Relaxed structures from a DFT study of an adatom of Al on the S face on free-standing monolayer WSSe (Janus 2H)

They can include metastable forms and reference structures, such as a clean host or a free molecule. Learned potentials proposed many of the starting structures, and made any amorphous part.

A slab (AlS36Se36W36, charge -1), relaxed in rev-vdW-DF2:
109
Lattice="19.4273 0 0 -9.7137 16.8245 0 0 0 19" pbc="T T F"
Se 8.063 15.871 6.862
Se 16.198 1.85 7.017
Se 3.252 1.878 7.018
Se 6.481 1.875 7.011
Se 9.717 1.869 7.01
Se 12.951 1.866 7.013
Se -1.618 4.653 7.022
Se 1.615 4.663 7.017
Se 4.864 4.675 7.011
Se 8.096 4.674 7.007
Se 11.334 4.672 7.008
Se 14.577 4.663 7.017
Se -3.237 7.476 7.014
Se 0 7.469 7.021
Se 3.237 7.473 7.018
Se 6.477 7.481 7.01
Se 9.712 7.48 7.008
Se 12.952 7.478 7.011
Se -4.858 10.284 7.014
Se -1.621 10.28 7.014
Se 1.62 10.281 7.018
Se 4.857 10.286 7.015
Se 8.091 10.283 7.013
Se 11.327 10.293 7.018
Se -6.493 13.097 7.021
Se -3.245 13.09 7.021
Se 0 13.087 7.018
Se 3.247 13.091 7.016
Se 6.494 13.1 7.03
Se 9.701 13.103 7.017
Se -4.868 15.891 7.017
Se -1.623 15.891 7.018
Se 1.623 15.888 7.015
Se 4.879 15.899 7.031
Se 0.012 1.835 7.054
Se -8.119 15.917 7.055
W 3.283 0.046 8.748
W 6.472 -0.001 8.733
W 9.714 -0.001 8.729
W 12.939 0.011 8.736
W 1.682 2.82 8.748
W 4.872 2.813 8.735
W 8.102 2.807 8.725
W 11.332 2.805 8.727
W 14.555 2.794 8.736
W 17.789 2.795 8.738
W -3.235 5.606 8.733
W -0.003 5.597 8.738
W 3.235 5.605 8.734
W 6.482 5.613 8.725
W 9.713 5.608 8.723
W 12.953 5.609 8.726
W -1.62 8.412 8.73
W 1.619 8.411 8.731
W 4.857 8.413 8.729
W 8.096 8.412 8.727
W 11.334 8.413 8.726
W 14.569 8.411 8.728
W -6.477 11.22 8.733
W -3.238 11.216 8.73
W -0.004 11.214 8.73
W 3.239 11.222 8.732
W 6.479 11.201 8.736
W 9.697 11.209 8.736
W -4.868 14.024 8.738
W -1.62 14.021 8.731
W 1.624 14.019 8.732
W 4.858 14.021 8.734
W 11.315 14.009 8.738
W 8.106 14.128 8.736
W 9.525 16.717 8.738
W 6.577 16.78 8.736
S 0.01 1.849 10.246
S -8.108 15.909 10.246
S 3.277 1.892 10.299
S 6.491 1.873 10.272
S 9.716 1.871 10.268
S 12.94 1.872 10.277
S 16.177 1.854 10.279
S -1.626 4.665 10.278
S 1.623 4.683 10.29
S 4.868 4.685 10.272
S 8.098 4.676 10.267
S 11.332 4.675 10.266
S 14.569 4.67 10.271
S -3.24 7.479 10.272
S -0.001 7.476 10.272
S 3.239 7.478 10.272
S 6.478 7.479 10.268
S 9.715 7.476 10.266
S 12.951 7.477 10.268
S -4.857 10.28 10.272
S -1.621 10.28 10.273
S 1.618 10.282 10.271
S 4.854 10.28 10.275
S 8.091 10.27 10.277
S 11.329 10.282 10.271
S -6.487 13.084 10.278
S -3.24 13.086 10.271
S 0 13.085 10.271
S 3.242 13.088 10.276
S 6.492 13.093 10.259
S 9.694 13.082 10.279
S -4.846 15.889 10.29
S -1.618 15.89 10.272
S 1.616 15.888 10.275
S 4.871 15.901 10.258
S 8.046 15.861 10.458
Al 0.124 0.071 12.138
